{"formula": "tetragonal (P42/nmc) Hf0.5Zr0.5O2 with Ca on 6.25% of the cation sites and compensating vacancies on 3.12% of the O sites", "case": "clamped to the polar phase's (001) plane at +2% biaxial strain, in its own lowest orientation, one quasi-random Hf15Zr15Ca2O62 cell", "xc": "r2SCAN+rVV10", "remark": "the tetragonal cell is distorted, and is tetragonal only on average", "effective coordination number of Ca": 6.2, "mean bond length of Ca [Å]": 2.374, "effective coordination number of Hf": 6.2, "mean bond length of Hf [Å]": 2.126, "effective coordination number of Zr": 6.4, "mean bond length of Zr [Å]": 2.154}